| crystal | space group | method | V/N [Å3/atom] |
|---|---|---|---|
| SnMgO2 | P4mm | r²SCAN+D3(BJ) | 17.2 |